Simulation summary

ordered Ba1.5Sr0.5MgSi2O7 (Cm) / DFT (r2SCAN) / enthalpy of mixing ΔH_mix from the P-421m end members Ba2MgSi2O7 and Sr2MgSi2O7: 1.248 meV/atom